Computed values

According to r²SCAN, an isolated sheet of PtHfS2Se2 has an electron affinity of 5.1 eV.

At the GGA-PBEsol level, GaTaN2O [C2/m] (on the lattice of AlTaN2O) shows a mean distance to the nearest neighbour of 1.923 Å and a mean distance from the Ga site to its 4 nearest neighbours of 1.989 Å.

According to rev-vdW-DF2, B2NAs [C2/m, no. 12] has a volume of 11 Å³ per atom.

According to DFT-LDA, IrPt2NiSi2 (iridium platinum nickel silicide) [R-3m, no. 166] has a density of states within about 0.2 eV of the Fermi level of 0.606 states/eV per atom.

At the MACE-MPA-0 (machine-learned potential) level, orthorhombic K3SbS4 (+1% (001) biaxial strain) shows an energy relative to the unstrained cell of 0.569 meV/atom and a mean in-plane stress, positive in tension of 0.287 GPa.

At the PET-OMat-S (machine-learned potential) level, BiAlPAs [R3m] shows an energy of formation of -0.1 eV per atom.

At the DFT-LDA level, HfZr2O6 (hafnium zirconium oxide) [Immm, no. 71] shows a lattice constant a of 3.548 Å, a lattice constant b of 5.018 Å, a lattice constant c of 10.64 Å, a density of 8.009 g/cm³ and a mean distance to the nearest neighbour of 2.165 Å.

According to GGA-PBE, Mn6AuAlC2 (manganese gold aluminum carbide) [P4/mmm, no. 123] has a net moment of 1.1 μB per atom.

According to MACE-MPA-0 (machine-learned potential), TaTiV2O8 (tantalum titanium vanadium oxide) [Cm, no. 8] (remark: without LO-TO splitting) has a top optical phonon of 831 cm⁻¹.

According to PBE+U, Eu2SrCo6P6 (europium strontium cobalt phosphide) [Immm, no. 71] has a net moment of 1.1 μB per atom.

According to GGA-PBEsol, intermetallic WAl2NbCo8 [P3m1, no. 156] has a net moment of 0.2 μB per atom.

According to HSE, YbMg2SbBi [P3m1, no. 156] (remark: 4f levels left out) has a computed band gap of 1.2 eV.

According to GGA-PBE, Y2ZnO4 (yttrium zinc oxide) [R3m, no. 160] (-1.5% (11-20) biaxial strain) (remark: doubtful) has a hole mass (harmonic mean over directions) of 2.148 m_e.

According to GLLB-SC, CdSnO3 (cadmium tin oxide) [Pnma, no. 62] has a mean electron mass of 0.22 electron masses.

According to bond-order (force field), CdZnTe2 [R3m] (at 2 GPa) has a volume of 29 Å³ per atom.

According to r2SCANh, Ti2Ni2AlP (titanium nickel aluminum phosphide) [R3m, no. 160] (keeping the Ti2Pt2AlP lattice) has a computed smallest direct gap of 0.899 eV.